{"formula": "amorphous SiO2 film surface with an areal OH density of 4.1/nm²", "case": "reaction O-[C4H12NSi]* + MoCl5 → O-MoCl4* + [C4H12NSi]Cl at a full inhibitor layer of bis(dimethylamino)dimethylsilane (bound by SiMe2(NMe2)2 + H* → SiC4H12N* + C2H7N; 2.1 per nm²), less one molecule per cell,, in-plane cell area 1.45 nm²", "xc": "HSE06-D3(BJ)//r2SCAN+rVV10", "remark": "not checked against measurements; its electronic state is in doubt; one patch of a glass that a learned potential made; the reference layer relaxed to a lower form; the slab has a lower form", "overall energy change of reaction from isolated reactants to isolated products [eV]": 0.17}
{"formula": "Co(PF3)* → Co* + PF3* on the Co/Si-terminated CoSi(100) surface", "xc": "r2SCAN+rVV10//rev-vdW-DF2", "remark": "this method puts whole depositions too far uphill; the energy of spin polarization is rev-vdW-DF2's; the slab's lower magnetic state isn't used", "reaction energy with each species adsorbed separately [eV]": 0.13}
{"formula": "Si(111), with one F on each top Si atom", "case": "etch step (*Si)3Si• + CH2F2(g) → (*Si)3SiF + CH2F(g) (the dangling bond taking F from CH2F2), 1.15 nm² cell", "xc": "RPBE//r2SCAN+rVV10", "remark": "r2SCAN+rVV10 missed its lab check on barriers; its electronic state is in doubt; semilocal DFT tends to lower or remove radicals' barriers", "intrinsic activation energy (relative to the adsorbed reactant) [eV]": 0.82, "saddle-point energy relative to the separated reactants [eV]": 0.87, "reverse activation energy from the adsorbed products [eV]": 1.22, "overall energy barrier, desorption included (largest energy rise from any state to any later state) [eV]": 0.87}
{"formula": "gas-phase ion-pair formation e⁻ + In(Me-amd) → In⁺ + Me-amd⁻ + e⁻", "case": "Me-amd: N,N'-dimethylacetamidinato", "xc": "PBE0-D3(BJ)//ωB97X-D3(BJ)", "remark": "not checked against measurements", "thermodynamic threshold (T = 0 K) [eV]": 7.38}
{"formula": "structurally distorted (100)-oriented cubic TaN with a bare surface", "case": "C atom (in C4F6; bonded to 2 F and 2 C; one of 2 alike) of reacted octafluorocyclobutane (split into C4F6 (on Ta) and 2 × F (on Ta)), surface concentration Γ = 0.65 nm⁻²", "xc": "r2SCAN ΔSCF on r2SCAN+rVV10 geometries", "remark": "not checked against measurements; the thin slab distorts; the surface is metastable, as it has a lower form; the slab is probably too thin, so it may be 0.4 eV off; other products may be lower", "core-level C 1s binding-energy shift (relative to C bonded to 2 F and 2 C in gaseous C4F8, after adding the adsorbate-free surface's work function) [eV]": -2.82, "initial-state part of the C 1s shift (relative to C bonded to 2 F and 2 C in gaseous C4F8, after adding the adsorbate-free surface's work function) [eV]": 0.23, "final-state (screening) part of the C 1s shift (relative to C bonded to 2 F and 2 C in gaseous C4F8, after adding the adsorbate-free surface's work function) [eV]": -3.05}
{"formula": "monoclinic gallium(III) oxide", "case": "Tc incorporated on the Ga sublattice, at the Ga site with 6 O neighbors (average distance 2.00 Å), spin moment 2 μB in the +2 charge state and 3 μB in the +1 charge state", "xc": "HISS", "remark": "such values missed their lab check", "luminescence band width at 0 K for capture of an electron by the defect with charge +2 [eV]": 0.58}
{"formula": "vapor-phase elimination of atomic O from P(O)H2 to give PH2", "xc": "ωB97M-V//ωB97X-D3(BJ)", "remark": "not checked against measurements", "energy required to break the bond at T = 0 K [eV]": 4.62}
{"formula": "amorphous In-Ga-Zn oxide (In:Ga:Zn = 2:2:1)", "case": "defect-free", "xc": "LAK on r2SCAN geometries", "remark": "such values missed their lab check, which had only other elements; a learned potential made the glass", "mean absolute C_Q(¹¹⁵In), avg. of 8 quenched samples [MHz]": 206, "average magnitude of the ¹¹⁵In quadrupole coupling constant C_Q, lowest of 8 melt-quenched structures [MHz]": 189, "average absolute indium-115 quadrupole coupling constant C_Q (largest of 8 quenched samples) [MHz]": 227, "scatter (1σ) of the mean size of the quadrupole coupling C_Q of ¹¹⁵In (over 8 quenched samples) [MHz]": 13}